First-principles data

According to PBEsol, CuRuMoNi (space group F-43m) has a Fermi-surface average of vF of 2.212 10⁵ m/s. At the PBEsol+SOC level, CoNiSnSi (space group P4mm) (-1.5% biaxial strain in the (001) plane, other dimensions held) shows a Fermi-surface average of vF of 3.563 10⁵ m/s. At the LDA level, alpha-Ti (space group P6₃/mmc) (remark: doubtful) shows a Fermi-surface average of vF of 2.483 10⁵ m/s. At the PBEsol level, Ru2PtNi (space group P3m1) (-0.5% biaxial strain in the (0001) plane) shows a Fermi-surface average of vF of 3.176 10⁵ m/s, an elastic strain energy of 1.174 meV/atom and a mean in-plane stress (negative in compression) of -2.735 GPa. According to revTPSS, FePdNi₂ (space group P4/mmm) (remark: doubtful) has a Fermi-surface average of vF of 3.136 10⁵ m/s. According to PBE, Fe₃Co (space group R3̄m) (-0.5% uniaxial strain along [11-20]) has a Fermi-surface average of vF of 2.538 10⁵ m/s, a largest single-site spin moment (m_max) of 1.677 μ_B and a σ (uniaxial, tension positive) of -1.329 GPa. At the AM05 level, NbC (space group P6₃/mmc) (on the lattice of NbN) (remark: doubtful) shows a Fermi-surface average of vF of 4.444 10⁵ m/s. At the optB88-vdW level, B2 YZn shows a Fermi-surface average of vF of 2.881 10⁵ m/s.